Calculated properties

With r²SCAN+rVV10, we obtain for Li3AuS2 (Ibam, orthorhombic) a static relative permittivity of 9.0. With r²SCAN, from the Fermi surface, we obtain for BaHf4S8 (R3m, rhombohedral) an average plasma frequency of 2.92 eV. Calculations on NaRhF4 (Cmmm, orthorhombic) with r2SCAN yield a volume per atom of 13.2 Å³/atom. With r²SCAN+D4, we obtain for SiNCl (Pca21, orthorhombic) a magnetization M of 0.00 μ_B/atom. With anisotropic Eliashberg theory in PBEsol, we obtain for RhInSn (F-43m, cubic) a Tc obtained by solving the anisotropic Eliashberg equations of 1.2 K. Calculations on ordered PbZr0.5Ti0.5O3 (R3, rhombohedral) with HSE06 yield a calculated bandgap energy of 3.66 eV. When SiO2 (P41212) is measured, the formation enthalpy is -909 kJ/mol (α-cristobalite, 298 K). With r2SCAN, we obtain for α-cristobalite SiO2 (P41212) an E_form of -3.02 eV atom⁻¹. Calculations on Tc2Os7C (P-6m2) with r2SCAN yield a magnetization M of 0.00 μ_B/atom.